formula & system & theory & remark & stable charge across the gap of Ge [e] \\
\hline
O vacancy with added H and F near the interface of GeO2 on Ge(001) & 0.4 Å from interface 1 on the amorphous GeO$_{2}$ side & TASK & one site in one model; shallow levels aren't counted & 0.00 \\